DFT results

Task: estimate the vdW-DF3-opt1 result for Ag15InSn4 in P4/mmm, No. 123 (remark: doubtful).
Answer: density of states N(E) averaged over approximately E_F ± 0.4 eV 0.335 states/eV per atom